Computed values

* AgCuCr2Se4 (space group Cm), +1% biaxial strain in the (001) plane: DFT (LDA) maximum distance from Se to its first-shell neighbors 2.639 Å, lattice strain perpendicular to the (001) planes -1.224 %
* ordered Hf0.75Zr0.25Se2 (space group P2/m), -0.75% biaxial strain in the (100) plane: PBE+D3(BJ) maximum distance from Se to its first-shell neighbors 2.678 Å, lattice strain perpendicular to the (100) planes 0.284 %
* beta-tin(II) selenide (space group Cmcm), -2% biaxial strain in the (010) plane: rev-vdW-DF2 maximum distance from Se to its first-shell neighbors 2.970 Å, lattice strain perpendicular to the (010) planes 0.685 %
* AuNiSe2 (space group Amm2), at 3 GPa: DFT-PBEsol maximum distance from Se to its first-shell neighbors 2.522 Å, volume change -4.066 %
* In8Te3Se3S2 (space group Pm), -1% biaxial strain in the (001) plane: r2SCAN+D3(BJ) maximum distance from Se to its first-shell neighbors 2.674 Å, lattice strain perpendicular to the (001) planes 0.765 %
* ordered ZnS0.25Se0.75 (space group Pmm2), at 6 GPa: rev-vdW-DF2 maximum distance from Se to its first-shell neighbors 2.566 Å, volume change -11.69 %
* Pb2SnSSe2 (space group Immm): DFT-PBEsol maximum distance from Se to its first-shell neighbors 3.065 Å
* KFeSe2 (space group C2/c), +0.75% biaxial strain in the (001) plane: DFT-PBEsol maximum distance from Se to its first-shell neighbors 2.317 Å, lattice strain perpendicular to the (001) planes -0.238 %